Computed values

Within r2SCAN meta-GGA, W on Ga's site with added F near the interface of amorphous SiO2 on amorphous InGaZnO4 (model 2) (2.5 Å into the amorphous InGaZnO4 from interface 1) (remark: one site in one model; includes a wider rearrangement of the stack; a lower state of another sort isn't counted; not checked against measurements) is found to have an energy to release F to an interstitial site 7.0 Å into amorphous InGaZnO₄, Fermi level at the VBM of amorphous InGaZnO₄ of 1.02 eV.